First-principles data

With RPBE on rescaled r2SCAN geometries, we obtain for an isolated 0.8 nm thick (100) slab of CuAl2 (I4/mcm) (8 atomic layers, both faces Al-terminated and cut 1.09 Å above the next Al layer, with 3.5 N atoms/nm² adsorbed in an ordered layer on the top face) (remark: not checked against measurements; partly reconstructed from the ideal cut) an E_ads per N atom (vs. ½ N2, negative = exothermic, ZPE excluded) of -0.65 eV.